Calculated properties

gaseous SeBr2 (name: selenium dibromide) was studied in binary-encounter-Bethe (BEB) theory on G0W0 levels//ωB97X-D3(BJ) (remark: not checked against measurements), where its Maxwellian-averaged ionization rate coefficient at an electron temperature of 2 eV equals 5.5e-16 m³/s, its Maxwellian-averaged ionization rate coefficient at an electron temperature of 3 eV equals 4.1e-15 m³/s, its Maxwellian-averaged ionization rate coefficient at an electron temperature of 5 eV equals 2.4e-14 m³/s and its Maxwellian-averaged ionization rate coefficient at an electron temperature of 10 eV equals 1.1e-13 m³/s.
An O atom (bonded to 3 Ga; 2.87 Å from the defect) at an O vacancy (charge +2; the missing O was bonded to 2 Ga and 1 Zn; nearest metals Zn at 2.1 Å, Ga at 2.4 Å, Ga at 2.6 Å, Ga at 2.9 Å and Ga at 3.2 Å) in amorphous gallium-zinc oxide (5:1 Ga:Zn) was studied in r²SCAN (remark: not checked against measurements; a learned potential made the glass; without the cell's charged background, about 0.2 eV higher per unit of positive charge; with the core hole its sign may differ), where its O 1s binding energy shift in the initial-state approximation, relative to the O mean in the pristine film equals 0.41 eV and its O 1s BE shift (initial state only, same atom, defective minus pristine) equals -0.05 eV.
Within HSE06 band edges on the r²SCAN+rVV10 line-up, a short-circuited capacitor of tetragonal P4mm PbZr$_{0.5}$Ti$_{0.5}$O$_{3}$(001) with Rh-terminated RhAl(001) electrodes (16 cation planes thick, ending in (Zr,Ti)O2 below and PbO above, ordered alloy, CsCl-type RhAl strained to fit the film, abrupt single-domain model, polarized toward the top interface) (remark: this method missed its lab check; the electrode is strained by up to 5.2%) is found to have a conduction-band offset from the electrode Fermi level (P away from the interface) of 1.79 eV, an E$_{C}$ − E$_{F}$ at the interface that the polarisation points towards of 1.33 eV, a hole Schottky barrier height with polarization pointing away from the interface of 1.74 eV and a hole barrier Φ$_{h}$ at the interface with positive bound polarization charge of 2.21 eV.
The reaction Ta-N + CH3OH → Ta-OCH3 + H-N of one molecule with one Ta-N bond in vitreous Ta$_{3}$N$_{5}$ (product, typical 2.2 Å bond, attacked Ta [6 N], leaving N [4 Ta, 97°, 112° and 122° to the bond]) was studied in r²SCAN+rVV10 (remark: a learned potential made the glass; other bonds change too; the molecule splits at another bond first), where its Bader charge on Ta at the site of attack equals 2.65 e, its net Bader charge on the departing N equals -1.46 e, its q$_{Bader}$(O of the molecule) equals -1.18 e and its Bader effective charge of the H atom that undergoes transfer equals 0.44 e.
Within DD-r²SCAN, interstitial H in 2H-WS2 (space group P63/mmc) (net spin 0 μB at charge +1 and 1 μB at charge 0, in a metastable form at charge +1) is found to have a mass-weighted displacement ΔQ between charge states +1 and 0 of 2.30 amu^½ Å and a maximum atomic displacement between charge states +1 and 0 of 1.14 Å.
P on Si's site next to Ti on Hf's site in HfSiO4 (space group I41/amd) (charge +1) was studied in r²SCAN (remark: such values missed their lab check), where its mean initial-state O 1s binding energy shift of 2 atoms at 4.6 Å from the defect centre, relative to the pristine crystal equals 0.28 eV.
Within r²SCAN + one-dimensional multiphonon theory with HSE06 coupling, the H-As pair ($\mathrm{H_{i}}$–$\mathrm{As_{Si}}$) in 4H-CSi (space group P6$_{3}$mc) (cubic-like Si lattice site (k), N↑ − N↓ = 1 at charge +1 and 0 at charge 0 (moments in μB), local-minimum but not lowest-energy structure at charge 0) (remark: one charge is never the lowest (negative U); other routes probably dominate; such values missed their lab check badly, and real capture can be far faster) is found to have an electron capture cross section by direct multiphonon emission at room temperature for the defect in charge state +1 of 6.5e-18 cm².
Within r²SCAN molecular dynamics, one impact of a neutral 50 eV Ar atom on Si(100)-(2×1), with one Br on each dimer atom (incident along the normal, on a line that passes 0.93 Å from Br 2.1 Å above the top and 0.70 Å from Si at the top, slab at 0 K, depths below the host's highest atom, negative above it) (remark: one trajectory, not a mean) is found to have an E$_{kin}$,proj(t = 24.2 fs) of 22.65 eV, an E$_{kin}$,proj(t = 30.1 fs) of 27.79 eV, an E$_{kin}$,proj(t = 47.4 fs) of 20.27 eV, an E$_{kin}$,proj(t = 105.5 fs) of 0.54 eV, an E$_{kin}$,proj(t = 183.4 fs) of 1.45 eV and an E$_{kin}$,proj(t = 255.1 fs) of 1.63 eV.
The removal of one surface atom as Cu(g) on Cu(100) + 1.0 F/nm² (adsorbed on the bare surface) (periodic surface cell, 1.01 nm² in area) was studied in RPBE//r²SCAN+rVV10 (remark: not checked against measurements; an upper bound), where its lowest removal energy found among the sites, with any ligands supplied by the surface equals 3.28 eV.
An O atom (bonded to 3 In and 1 Zn; to 2 In and 2 Zn without the defect; 1.90 Å from the defect) at an O vacancy (charge +2; the missing O was bonded to 2 In and 1 Zn; nearest metals In at 1.7 Å, In at 2.4 Å, Zn at 2.8 Å, Ga at 3.1 Å and Zn at 3.5 Å) in amorphous In-Ga-Zn-O (In:Ga:Zn = 2:1:2) was studied in r²SCAN (remark: not checked against measurements; a learned potential made the glass; without the cell's charged background, about 0.2 eV higher per unit of positive charge; with the core hole its sign may differ), where its O 1s binding energy shift in the initial-state approximation, relative to the O mean in the pristine film equals 0.29 eV and its O 1s BE shift (initial state only, same atom, defective minus pristine) equals -0.06 eV.
Within LAK on r²SCAN geometries, a Zn atom (bonded to 4 O; 3.89 Å from the defect) at interstitial H (charge +1; as a hydroxyl; nearest metals Ga at 2.4 Å, Zn at 2.7 Å, Ga at 2.8 Å, Zn at 2.8 Å and Ga at 3.4 Å) in amorphous gallium-zinc oxide (1:1 Ga:Zn) (remark: such values missed their lab check; a learned potential made the glass; the sign means little, as η is near 1) is found to have a ⁶⁷Zn quadrupole coupling C_Q (eQV_zz/h) of -23.1 MHz.
W(CH$_{3}$) on Si-terminated tetragonal WSi$_{2}$(112) with 14.5 preadsorbed Si atoms/nm² (slab area 1.24 × 10⁻¹⁴ cm² per cell) was studied in rev-vdW-DF2 (remark: the surface itself rearranges; the search may have missed a lower arrangement of the layer), where its nearest surface Si distance from adsorbate W equals 2.44 Å, its shortest adsorbate-surface W-W bond length equals 3.36 Å, its d_W–C of the adsorbed species equals 2.16 Å and its d$_{max}$(C-H) within the adsorbate equals 1.11 Å.
Within detailed balance with unit sticking on rev-vdW-DF2, SiCl$_{4}$ adsorbed on Si-terminated ZrSi$_{2}$(021) (axes c < a < b) (remark: this method missed its lab check on binding energies) is found to have a log10 of the rate constant for desorption in s⁻¹ at 200 °C of 12.4, a log10 of the rate constant for desorption in s⁻¹ at 300 °C of 12.9 and a log10 of the rate constant for desorption in s⁻¹ at 400 °C of 13.2.
A Ga atom (neighbours O at 1.84, 1.84 and 1.95 Å; H at 1.60 Å; nearest metal Zn at 2.83 Å; 1.6 Å from the defect) at an O vacancy holding one H (charge +1; as H on metal; the missing O was bonded to 1 In, 1 Ga and 2 Zn; nearest metals Ga at 1.9 Å, Zn at 2.3 Å, In at 2.5 Å, Zn at 2.6 Å and Ga at 3.2 Å) in amorphous In-Ga-Zn-O (In:Ga:Zn = 3:2:1) was studied in HSE06 on r²SCAN geometries (remark: such values missed their lab check; a learned potential made the glass; includes a lasting rearrangement of the glass), where its ⁷¹Ga C_Q equals -21.8 MHz and its EFG asymmetry parameter η equals 0.82.
Within GGA-PBEsol, hcp Ru (20$\bar{2}$1)[1$\bar{2}$10] symmetric tilt grain boundary containing Zr (0.72 nm² per solute atom) (remark: the same calculation in r2SCAN missed its lab check) is found to have an E$_{seg}$,min (from a bulk Ru substitutional site, negative if bound) of -1.01 eV.
The vacancy-N pair (VP–NP) in GaP (q = -1, point group C1) was studied in RPBE at r²SCAN's lattice, where its mean N–Ga distance over 4 neighbors of the defect N atom in a 64-site cell with one k-point equals 2.062 Å.
Within r²SCAN, Bi at the Σ7 (321)[-111] symmetric tilt grain boundary in bcc Mo (substituting on the most compressed Mo site, one solute atom per 0.93 nm²) (remark: this method missed its lab check) is found to have an E$_{seg}$ relative to a substitutional site in bulk Mo (negative if bound) of -0.67 eV.
Within RPBE//r²SCAN+rVV10, the reaction O-H* + O-TaCl4* → (O)2TaCl3* + HCl (later ligand exchange; following O-H* + TaCl5 → O-TaCl4* + HCl; the grafted Ta is bonded to one O and two OH of the surface) on hydroxylated α-Al$_{2}$O$_{3}$ substrate, (0001) face, bridging OH site density 15.3 nm⁻² (slab model with a 1.37 nm² lateral cell) (remark: r2SCAN+rVV10 missed its lab check on barriers; a higher saddle may lie on the way) is found to have a barrier height of 0.45 eV, a reverse activation energy from the adsorbed products of 0.41 eV and a max(E$_{j}$ − E$_{i}$) over all states i and later states j of the reaction path, including the desorbed state of 0.45 eV.
Within r²SCAN with half a core hole, an O atom (neighbours Ga at 1.87 Å (which has 4 O), Ga at 1.91 Å (6 O), In at 2.02 Å (4 O)) in amorphous In-Ga-Zn-O (In:Ga:Zn = 1:4:1) (defect-free, melt-quenched sample 6, broadened by 1 eV, energy scale aligned to the experimental peak of ZnO) (remark: not checked against measurements; a learned potential made the glass) is found to have an O K-edge absorption cross section at the 1st of 4 peaks of 0.86 Mb, a peak absorption cross section at the oxygen K edge (2nd peak out of 4) of 0.94 Mb, an oxygen K-edge X-ray absorption cross section at peak 3 of 4 of 0.80 Mb and an absolute height of the 4th of 4 oxygen K-edge XAS peaks of 0.73 Mb.
Within r²SCAN+rVV10, antipolar orthorhombic (Pbca) ZrO2 with N on 3.12% of the anion sites and Cl on 3.12% of the anion sites (unstrained Zr$_{32}$O$_{60}$N$_{2}$Cl$_{2}$ supercell) is found to have an average AIM (Bader) charge of Zr of 2.67 e, an average AIM (Bader) charge of O of -1.34 e, an average AIM (Bader) charge of N of -1.65 e and an average AIM (Bader) charge of Cl of -0.70 e.
Within r²SCAN, one excess Ag atom in NTa (space group P$\bar{6}$m2) (N-site kick-out, with the displaced N kept in the cell) is found to have a q$_{Bader}$(Ag) of -0.65 e, an Ag magnetic moment of 0.09 μ_B, a relaxation volume of 26.6 Å^3, a closest Ag-N contact of 2.00 Å and a closest Ag-Ta contact of 2.42 Å.
A Zn atom (bonded to 4 O; 3.58 Å from the defect) at interstitial H (charge -1; as a hydroxyl; nearest metals Zn at 2.5 Å, Zn at 2.7 Å, Zn at 2.8 Å, Zn at 2.8 Å and Ga at 3.0 Å) in amorphous In-Ga-Zn-O (In:Ga:Zn = 1:1:4) was studied in LAK on r²SCAN geometries (remark: such values missed their lab check; a learned potential made the glass; metals trap two of the electrons, and in HSE06 such forms are almost never as stable as charge +1), where its ⁶⁷Zn quadrupole coupling C_Q (eQV_zz/h) equals 23.8 MHz.
the dissociation of adsorbed SiI$_{2}$CH$_{3}$ to adsorbed CH$_{3}$ and SiI$_{2}$ on Sc/Si-terminated ScSi(010) (c < a < b setting) was studied in harmonic transition-state theory on rev-vdW-DF2 (remark: this method missed its lab check on barriers; only an estimate, as no saddle converged; a reactant or product has no intact minimum; further bonds break past the saddle), where its 200 °C forward rate constant, log10(k/s⁻¹) equals 8.8, its 300 °C forward rate constant, log10(k/s⁻¹) equals 9.5 and its 400 °C forward rate constant, log10(k/s⁻¹) equals 10.0.
Within HSE, the Cu-Al pair ($\mathrm{Cu_{i}}$–$\mathrm{Al_{Hf}}$) in monoclinic HfO$_{2}$ (charge -1, spin 1/2, about C1 symmetry, nucleus: O with 4 Hf at 2.08 to 2.29 Å, 2.47 Å from the atom with the most spin) (remark: this charge is never the stable one) is found to have a N$_{p}$↑ − N$_{p}$↓ in the atom's PAW sphere of 0.038 electrons.